Simulation summary

We ran r2SCAN meta-GGA on neutral antisite zirconium on the indium sublattice (Zr(In)) in Cu3In2PdZr2 (#115) (32-atom supercell) and found that its D(E) averaged from about 0.4 eV below to about 0.4 eV above E_F is 0.375 states/eV per atom.
When a Ge2LaNi(001) slab (#62) (film thickness 10.5 Å) is calculated with r2SCAN meta-GGA, the surface energy is 1.2 J m-2.
We ran DFT (PBEsol) on Y4ZnGa3 (Imm2) and found that its cell volume per atom is 23 Å^3/atom.
When Na2O6TeTi (#148) is calculated with r2SCAN meta-GGA, the hole effective mass (harmonic mean over directions) is 2.358 m_e.